Computed values

[r2SCAN meta-GGA] eta-AuSn₄ (Ccce, No. 68), +1.6% (001) biaxial strain, out-of-plane dimension fixed: N(E) within ~0.2 eV of EF = 0.430 states/eV per atom, strain-induced change in total energy = 5.617 meV/atom, direction-averaged in-plane stress σip (positive for tension) = 1.981 GPa
[optPBE-vdW] tungsten aluminum sulfide WAlS₄ (Cmmm, No. 65), +5.4% shear, axes [100] and [001]: N(E) within ~0.2 eV of EF = 0.624 states/eV per atom, strain-induced change in total energy = 10.75 meV/atom, shear stress τ = 3.251 GPa
[LDA (VWN)] rhenium telluride ReTe₂ (P6̄m2, No. 187): N(E) within ~0.2 eV of EF = 0.798 states/eV per atom
[MS-B86bl] intermetallic Au₆CdAg (Cmmm, No. 65): N(E) within ~0.2 eV of EF = 0.280 states/eV per atom
[HSE06 hybrid DFT] titanium tungsten molybdenum carbide Ti₂WMoC₄ (P2/m, No. 10): N(E) within ~0.2 eV of EF = 0.241 states/eV per atom
[r2SCAN meta-GGA] MoAl (Cmcm): N(E) within ~0.2 eV of EF = 0.675 states/eV per atom, mean Fermi speed = 3.784 10⁵ m/s
[SOGGA] intermetallic NbTa₂Mo₃ (Cmm2, No. 35): N(E) within ~0.2 eV of EF = 0.702 states/eV per atom
[r2SCAN meta-GGA] iron tantalum fluoride FeTaF₆ (Fm3̄m, No. 225), +2% strain along [001], no Poisson relaxation: N(E) within ~0.2 eV of EF = 0.643 states/eV per atom, spin polarization P close to the Fermi level = -100 %, maximum site-projected spin moment = 3.411 Bohr magnetons, strain-induced change in total energy = -2.724 meV/atom, tension-positive uniaxial stress = 1.803 GPa